| crystal | symmetry | case | method | remark | result |
|---|---|---|---|---|---|
| Co2SrGeP | I4mm | (100) surface, thickness t = 5.7 Å | HSE06 | - | computed bandgap energy 0.00 eV |
| FeMgRbCsH6 | P3m1 | - | SG4 | - | direction-averaged optical dielectric constant 3.723; directionally averaged long-wavelength refractive index 1.929 |
| PtYAs | P6_3/mmc | - | HSE06 | - | electronic DOS in a window of about ±0.4 eV centered on the Fermi energy 0.189 states/eV per atom |
| calcium hexafluorotitanate | Fm-3m | (001) surface, thickness t = 12.3 Å | SOGGA | - | VBM depth below vacuum 9.07 eV |
| VTaSi | P4/nmm | (100) surface, thickness t = 8.8 Å | r2SCAN | - | electronic DOS in a window of about ±0.2 eV centered on the Fermi energy 0.694 states/eV per atom |
| ordered LaAs0.5Sb0.5 | R-3m | phosphorus substituting for arsenic, 1/7 substitution | r2SCAN | doubtful: the average over energy may be far from the value at the Fermi level itself, and can even change the other way | electronic DOS in a window of about ±0.4 eV centered on the Fermi energy 0.125 states/eV per atom |
| Rh6SrGe3Si | P-6m2 | neutral silicon-on-rhodium antisite (5-fold site), calculated in a cell of 33 atoms | r2SCAN | - | electronic DOS in a window of about ±0.4 eV centered on the Fermi energy 0.377 states/eV per atom |
| FeGaAl | I4mm | (100) surface, 12.1 Å film | SevenNet-l3i5 (machine-learned potential) | - | surface energy σ 1.69 J m-2 |
| magnesium orthotitanate | P4_122 | arsenic substituting for magnesium (6-fold site), 1/8 substitution | PBEsol | - | substitutional energy 5.74 eV |
| PtTiSTe3 | P3m1 | neutral platinum-on-titanium antisite, calculated in a cell of 24 atoms | r2SCAN+D3(BJ) | doubtful | M_tot per cell 0.544 μ_B |
| Sc5N4 | R-3m | neutral scandium vacancy (site 3 of 3), calculated in a cell of 36 atoms | r2SCAN | - | average outward displacement of the defect's nearest neighbors 0.136 Å; maximum change in position of a host atom 0.149 Å |
| PbGe2Se3 | Cmcm | - | HSE06 | doubtful: the cell and its end members may not have kept one structure | PbSe–GeSe mixing energy (P63/mmc endmembers as reference) 19.93 meV/atom |
| In2BaTe4 | P4/nbm | (101) surface, thickness t = 5.4 Å | vdW-DF3-opt2 | - | electron affinity (EA) 3.75 eV |
| Ti3FeMnO8 | Cm | - | PBEsol | not the ground state | formation enthalpy -2.49 eV per atom |
| Ag2HgGeS3Te | Cm | (010) surface, 12.0 Å film | HSE06 | - | electron affinity (EA) 4.56 eV |
| Mo3HfSe2Te6 | P3m1 | arsenic substituting for tellurium (site 5 of 6), 1/24 substitution | r2SCAN+rVV10 | - | substitutional energy 0.85 eV |